With r²SCAN, we obtain for Li2CaMg2Si2 [R-3m] a field gradient Vzz (Li) of 0.27 ×10²¹ V/m², a field gradient's asymmetry (Li) of 0.00, a quadrupole coupling size (Li) of 0.258 MHz, a highest NQR line (Li) of 0.129 MHz, a field gradient Vzz (Ca) of -1.00 ×10²¹ V/m² and a field gradient's asymmetry (Ca) of 0.00. Calculations on Cu6AmO8Cl [Fm-3m] with r2SCAN+U yield a field gradient Vzz (Cu) of -8.08 ×10²¹ V/m², a field gradient's asymmetry (Cu) of 0.04, a quadrupole coupling size (Cu) of 43.0 MHz, a highest NQR line (Cu) of 21.5 MHz, a field gradient Vzz (Cl) of -0.73 ×10²¹ V/m² and a field gradient's asymmetry (Cl) of 0.00. With r2SCAN+rVV10, we obtain for Tl4Y3ScS8 [R-3m] a field gradient Vzz (Y) of 2.13 ×10²¹ V/m², a field gradient's asymmetry (Y) of 0.23, a field gradient Vzz (Sc) of 0.25 ×10²¹ V/m², a field gradient's asymmetry (Sc) of 0.00, a quadrupole coupling size (Sc) of 1.35 MHz and a highest NQR line (Sc) of 0.290 MHz. With r²SCAN, we obtain for Ta6Ru5Pd [Immm] a field gradient Vzz (Pd) of 4.87 ×10²¹ V/m², a field gradient's asymmetry (Pd) of 0.02, a quadrupole coupling size (Pd) of 77.7 MHz and a highest NQR line (Pd) of 23.3 MHz. With r²SCAN, we obtain for Sr2Au4ZnSn3 [P-4m2] a field gradient Vzz (Sr) of 1.25 ×10²¹ V/m², a field gradient's asymmetry (Sr) of 0.19, a quadrupole coupling size (Sr) of 9.25 MHz, a highest NQR line (Sr) of 1.54 MHz, a field gradient Vzz (Zn) of 1.15 ×10²¹ V/m² and a field gradient's asymmetry (Zn) of 0.00. With r²SCAN, we obtain for LaTiSe3 [Pnma] a field gradient Vzz (La) of -2.73 ×10²¹ V/m², a field gradient's asymmetry (La) of 0.65, a quadrupole coupling size (La) of 13.6 MHz, a highest NQR line (La) of 2.78 MHz, a field gradient Vzz (Ti) of 4.35 ×10²¹ V/m² and a field gradient's asymmetry (Ti) of 0.05. Calculations on FrK5I6 [C2/m] with r2SCAN+rVV10 yield a field gradient Vzz (Fr) of 1.65 ×10²¹ V/m² and a field gradient's asymmetry (Fr) of 0.08. Calculations on SnMoF6 [P-1] with r2SCAN+U yield a field gradient Vzz (Sn) of -5.88 ×10²¹ V/m², a field gradient's asymmetry (Sn) of 0.18, a field gradient Vzz (Mo) of -15.0 ×10²¹ V/m², a field gradient's asymmetry (Mo) of 0.08, a quadrupole coupling size (Mo) of 7.98 MHz and a highest NQR line (Mo) of 2.39 MHz. With r²SCAN, we obtain for Ni6SnTe2 [I4mm] a field gradient Vzz (Sn) of -2.81 ×10²¹ V/m² and a field gradient's asymmetry (Sn) of 0.00. With r²SCAN, we obtain for Ba2AgAl7 [P-4m2] a field gradient Vzz (Ba) of -2.91 ×10²¹ V/m², a field gradient's asymmetry (Ba) of 0.80, a quadrupole coupling size (Ba) of 16.6 MHz, a highest NQR line (Ba) of 9.14 MHz, a field gradient Vzz (Ag) of -3.03 ×10²¹ V/m² and a field gradient's asymmetry (Ag) of 0.00. With r2SCAN+rVV10, we obtain for RbGeBr3 (rubidium germanium tribromide) [Pna21] a field gradient Vzz (Rb) of 0.75 ×10²¹ V/m², a field gradient's asymmetry (Rb) of 0.81, a quadrupole coupling size (Rb) of 2.41 MHz, a highest NQR line (Rb) of 1.33 MHz, a field gradient Vzz (Ge) of -4.08 ×10²¹ V/m² and a field gradient's asymmetry (Ge) of 0.30. Calculations on hexagonal perovskite Ba3CaRu2O9 with r²SCAN yield a field gradient Vzz (Ca) of 0.077 ×10²¹ V/m², a field gradient's asymmetry (Ca) of 0.00, a quadrupole coupling size (Ca) of 0.076 MHz, a highest NQR line (Ca) of 0.016 MHz, a field gradient Vzz (Ru) of -0.30 ×10²¹ V/m² and a field gradient's asymmetry (Ru) of 0.00.